Simulation summary

PBE+U predicts that Na1 Ni2 O3 (space group C2/m) has a volume of 9.9 Å³/atom.
PBEsol predicts that Pb2HfNbO6 (space group P4/mmm) (-1.5% biaxial strain in the (001) plane) has a volume of 13.2 Å³/atom.
SevenNet-l3i5 (machine-learned potential) predicts that Hf3VO8 (space group C2/m) has a volume of 12.1 Å³/atom.
PBEsol predicts that Ba2 F12 Ta1 Y1 (space group C222) (+2% uniaxial strain along [010]) has a volume of 15.3 Å³/atom.